DFT results

Ga2AlSb3 in No. 9 by DD-r²SCANH → calculated largest gap near EF 1.105 eV, calculated ε(lowest unoccupied) − ε(highest occupied) 1.105 eV
Ti2TaCo in No. 123 by r2SCAN meta-GGA → density of states N(E) averaged over approximately EF ± 0.4 eV 0.952 states/eV per atom